According to r2SCAN, Na2HPO3·5H2O (Pmn21) has a D_calc of 1.73 g/cm³, an energy relative to competing phases of 9 meV/atom and an energy of cohesion of 3.81 eV/atom.

At the r²SCAN+rVV10 level, triclinic Hg3Cd8RuSe12 (P1, #1) (non-spin-polarized) shows a D_calc of 6.36 g/cm³, an energy of cohesion of 2.63 eV/atom and a density of states at the Fermi level of 0.031 per eV per atom.

According to r2SCAN, monoclinic ordered PbCu2Hg0.6Zn0.4S4 (C2, #5) has a D_calc of 5.86 g/cm³, an energy relative to competing phases of 85 meV/atom, an energy of cohesion of 3.27 eV/atom and a density of states at the Fermi level of 0.23 per eV per atom.

At the r2SCAN level, monoclinic Hf15RuSi16 (Cm, #8) shows a D_calc of 10.01 g/cm³, an energy relative to competing phases of 66 meV/atom, an energy of cohesion of 6.30 eV/atom and a density of states at the Fermi level of 0.37 per eV per atom.

At the r2SCAN level, cubic TmPt7 (Fm-3m, #225) shows a D_calc of 19.92 g/cm³, an energy relative to competing phases of 19 meV/atom and a density of states at the Fermi level of 1.09 per eV per atom.

According to r2SCAN, HfOsSi (Ima2) has a D_calc of 14.13 g/cm³, an energy relative to competing phases of -115 meV/atom, an energy of cohesion of 7.29 eV/atom and a density of states at the Fermi level of 0.26 per eV per atom.

At the r2SCAN level, orthorhombic ZrGeTe3 (Pnma, #62) shows a D_calc of 5.40 g/cm³, an energy relative to competing phases of 43 meV/atom and an energy of cohesion of 3.91 eV/atom.

According to r2SCAN, hexagonal ErTa7O19 (P-6c2, #188) has a D_calc of 8.71 g/cm³ and an energy relative to competing phases of 1 meV/atom.

At the r2SCAN level, Ta18Al6C12O (P-62m) (no spin) shows a D_calc of 12.44 g/cm³, an energy of cohesion of 7.73 eV/atom and a density of states at the Fermi level of 0.105 per eV per atom.

According to r²SCAN0, cubic ordered BaHf0.125Zr0.875O3 (Pm-3m, #221) has a D_calc of 6.53 g/cm³ and an energy relative to competing phases of 0 meV/atom.

According to vdW-DF3-opt2, trigonal InGeSe3 (P-31m, #162) has a D_calc of 5.51 g/cm³ and an energy relative to competing phases of -32 meV/atom.

According to r²SCAN+rVV10, ScAuGe (P63mc) has a D_calc of 9.45 g/cm³, an energy relative to competing phases of -52 meV/atom and an energy of cohesion of 4.82 eV/atom.

At the r2SCAN level, monoclinic Zn2MnTa2O8 (C2/c, #15) shows a D_calc of 7.52 g/cm³, an energy relative to competing phases of 8 meV/atom and an energy of cohesion of 5.95 eV/atom.

According to r2SCAN, hexagonal Er2ZnGe3 (P6/mmm, #191) has a D_calc of 8.64 g/cm³, an energy relative to competing phases of 129 meV/atom and a density of states at the Fermi level of 0.30 per eV per atom.

At the r2SCAN level, tetragonal Ag2GaBSe4 (I-4, #82) shows a D_calc of 5.78 g/cm³, an energy relative to competing phases of 29 meV/atom and an energy of cohesion of 3.44 eV/atom.

According to r²SCAN+rVV10, stannite Cu2CdSnSe4 has a D_calc of 5.78 g/cm³, an energy relative to competing phases of 9 meV/atom, an energy of cohesion of 3.40 eV/atom and a density of states at the Fermi level of 0.00 per eV per atom. In the lab, Cu2CdSnSe4 (I-42m) shows a density of 5.76 g/cm³ (tetragonal).

At the r2SCAN level, orthorhombic Tb2Pd3Al9 (Cmcm, #63) shows a D_calc of 6.16 g/cm³, an energy relative to competing phases of 10 meV/atom and a density of states at the Fermi level of 0.47 per eV per atom.

According to r2SCAN, rhombohedral Ce3Rh4 (R-3, #148) has a D_calc of 10.03 g/cm³, an energy relative to competing phases of 40 meV/atom, an energy of cohesion of 5.56 eV/atom and a density of states at the Fermi level of 0.86 per eV per atom.

According to r2SCAN, Hg (P6/mmm) has a D_calc of 12.31 g/cm³, an energy relative to competing phases of -4 meV/atom, an energy of cohesion of 0.47 eV/atom and a density of states at the Fermi level of 0.15 per eV per atom. Measurements on Hg (rhombohedral A10, R-3m) find a density of 14.193 g/cm³ (234 K). Measurements on Hg (solid, R-3m) find a cohesive energy of 0.69 eV per atom.

At the r2SCAN level, orthorhombic RbPrB12Cl (Imm2, #44) (non-spin-polarized) shows a D_calc of 3.74 g/cm³ and a density of states at the Fermi level of 0.263 per eV per atom.

At the r2SCAN level, cubic Ba2NiReO6 (Fm-3m, #225) shows a D_calc of 7.85 g/cm³, an energy relative to competing phases of 31 meV/atom, an energy of cohesion of 5.64 eV/atom and a density of states at the Fermi level of 0.50 per eV per atom.

At the PBEsol level, Zr2Ga3 (Fdd2) shows a D_calc of 7.41 g/cm³, an energy relative to competing phases of -5 meV/atom and a density of states at the Fermi level of 0.50 per eV per atom.

At the r²SCAN+rVV10 level, monoclinic CdAl2Br8 (Pc, #7) shows a D_calc of 3.92 g/cm³, an energy relative to competing phases of -3 meV/atom and an energy of cohesion of 3.07 eV/atom.

At the r2SCAN level, rhombohedral Cu3TaSe3S (R3m, #160) shows a D_calc of 6.00 g/cm³, an energy relative to competing phases of -1 meV/atom and an energy of cohesion of 4.40 eV/atom.

According to r2SCAN, tetragonal ZrZn2In (P4/mmm, #123) has a D_calc of 7.72 g/cm³, an energy relative to competing phases of -5 meV/atom, an energy of cohesion of 3.12 eV/atom and a density of states at the Fermi level of 0.33 per eV per atom.

According to r2SCAN, hexagonal SrP (P-62m, #189) has a D_calc of 3.46 g/cm³, an energy relative to competing phases of -26 meV/atom and an energy of cohesion of 3.84 eV/atom.

At the r2SCAN level, cubic Co3ZnN (Pm-3m, #221) shows a D_calc of 8.27 g/cm³, an energy relative to competing phases of -24 meV/atom, an energy of cohesion of 4.14 eV/atom and a density of states at the Fermi level of 0.50 per eV per atom.

At the r²SCAN+rVV10 level, tetragonal Bi2O2Te (I4/mmm, #139) shows a D_calc of 9.58 g/cm³, an energy relative to competing phases of -32 meV/atom and an energy of cohesion of 3.68 eV/atom.

At the r²SCANh level, Sr15SnGe16O48 (I4mm) shows a D_calc of 6.40 g/cm³ and an energy relative to competing phases of 101 meV/atom.

According to r²SCAN+rVV10, monoclinic Na2UTe2O10 (C2/m, #12) has a D_calc of 5.70 g/cm³, an energy relative to competing phases of 5 meV/atom and an energy of cohesion of 4.73 eV/atom.

According to r2SCAN, rhombohedral Ac3Rh2 (R-3, #148) has a D_calc of 9.95 g/cm³, an energy relative to competing phases of 38 meV/atom, an energy of cohesion of 4.91 eV/atom and a density of states at the Fermi level of 0.60 per eV per atom.

At the r2SCAN level, cubic Ba2MgMoO6 (Fm-3m, #225) shows a D_calc of 6.15 g/cm³, an energy relative to competing phases of -38 meV/atom and an energy of cohesion of 5.73 eV/atom.